DFT results

We ran r²SCAN on zinc-blende AlP(110) surface [No. 216] (5.8 Å film) and found that its E_vac − E_CBM is 5.17 eV. When trigonal NbLiO3(11-20) surface (10.1 Å film) is calculated with LDA, the E_vac − E_CBM is 4.17 eV. Experimentally, NbLiO3 (R3c) has an electron affinity of 1.5 eV. We ran r²SCAN on the (11-20) surface of SnSi3 [P3m1] (6.1 Å film, hydrogen-capped) and found that its E_vac − E_CBM is 3.01 eV. We ran HSE on ordered Hf0.5Ti0.5O2(010) surface [No. 11] (3.6 Å film) and found that its E_vac − E_CBM is 3.46 eV. When an isolated sheet of gamma-GaSe [No. 160] (3 layers) is calculated with PBE+D3(BJ) (remark: doubtful), the E_vac − E_CBM is 4.01 eV. Measurements on GaSe (phase not stated) find an electron affinity of 3.35 eV. We ran GGA-PBEsol on an isolated sheet of ordered In0.5Ga0.5S (remark: doubtful) and found that its E_vac − E_CBM is 4.52 eV. When a (001) slab of wulfenite (MoPbO4) (12.0 Å film) is calculated with WC, the E_vac − E_CBM is 4.39 eV. When anatase HfO2(100) surface (6.0 Å film) is calculated with GGA-PBEsol, the E_vac − E_CBM is 2.52 eV. Experimentally, HfO2 (phase not stated) has an electron affinity of 2.7 eV. We ran GGA-PBE on the (001) surface of alpha-Sn [Fd-3m] (5.0 Å film, hydrogen-capped) and found that its E_vac − E_CBM is 3.88 eV. We ran LDA on an isolated sheet of WSe2 and found that its E_vac − E_CBM is 3.79 eV. We ran GGA-PBEsol on ordered HgS0.5Te0.5(11-20) surface [No. 160] (6.6 Å film) and found that its E_vac − E_CBM is 4.47 eV. We ran GGA-PBE on the (010) surface of AgTlTe [Pnma] (4.9 Å film) (remark: doubtful: the cells may differ in a second way, such as a distortion that only some of them made, so their differences needn't come from the stated change) and found that its E_vac − E_CBM is 3.18 eV. When the (110) surface of HfNF [F-43m] (9.1 Å film) is calculated with GGA-PBEsol, the E_vac − E_CBM is 1.91 eV. When ordered Mg0.25Cd0.75O(010) surface [No. 8] (8.9 Å film) is calculated with r²SCAN, the E_vac − E_CBM is 4.67 eV. We ran PBE+D3 on SnPbOF2(100) surface [No. 59] (8.0 Å film) and found that its E_vac − E_CBM is 3.19 eV. When the (010) surface of Ca2Si2As3Br3 [Cm] (4.1 Å film) is calculated with GGA-PBEsol, the E_vac − E_CBM is 3.47 eV. We ran GGA-PBE on ordered Na0.5Li0.5C(100) surface [No. 44] (6.1 Å film) and found that its E_vac − E_CBM is 1.67 eV. We ran PBE+D3(BJ) on the (100) surface of LiBeP [P4/nmm] (9.0 Å film) and found that its E_vac − E_CBM is 3.11 eV. When Ga2BAs3(11-20) surface [No. 156] (3.9 Å film) is calculated with GGA-PBE, the E_vac − E_CBM is 3.77 eV. We ran LDA on an isolated sheet of AlN [No. 187] (3 layers) and found that its E_vac − E_CBM is 2.95 eV. As measured, AlN (P63mc) has an electron affinity of 1.9 eV. When PNbS4(100) surface [No. 82] (5.6 Å film) is calculated with revPBE (remark: doubtful: the cells may differ in a second way, such as a distortion that only some of them made, so their differences needn't come from the stated change), the E_vac − E_CBM is 4.68 eV. We ran PBEsol+D3 on θ-Al2O3(001) surface (5.5 Å film) and found that its E_vac − E_CBM is 3.82 eV. In the lab, Al2O3 (phase not stated) shows an electron affinity of 1.92 eV. We ran HSEsol on GeSiN2O(100) surface [No. 4] (9.6 Å film) and found that its E_vac − E_CBM is 3.36 eV. We ran HSE06@PBE on AlGa2N3(11-20) surface [No. 156] (9.5 Å film) and found that its E_vac − E_CBM is 3.45 eV. When TaCrO4(110) surface [No. 109] (4.6 Å film) is calculated with r2SCAN+rVV10, the E_vac − E_CBM is 4.75 eV. When 4H-Ge(0001) surface [No. 194] (13.2 Å film, hydrogen-capped) is calculated with GGA-PBEsol, the E_vac − E_CBM is 4.08 eV. We ran PBE+D3(BJ) on a thin film exposing the (10-10) face of AlAs (about 14 Å thick) and found that its E_vac − E_CBM is 3.90 eV. When the (001) surface of GeSiO4 [P21/c] (4.7 Å film) is calculated with HSE06@PBE, the E_vac − E_CBM is 3.33 eV. We ran GGA-PBEsol on SnMg2SiN4(100) surface [No. 82] (4.7 Å film) and found that its E_vac − E_CBM is 3.59 eV. When ordered Mg0.5Zn0.5O(110) surface [No. 123] (12.6 Å film) is calculated with GGA-PBEsol, the E_vac − E_CBM is 2.93 eV. We ran r²SCAN on the (001) surface of Ca2VN3 [C2/c] (11.5 Å film) and found that its E_vac − E_CBM is 2.69 eV. When the (11-20) surface of SnSiGe2 [R3m] (8.4 Å film, hydrogen-capped) is calculated with GGA-PBE, the E_vac − E_CBM is 3.63 eV.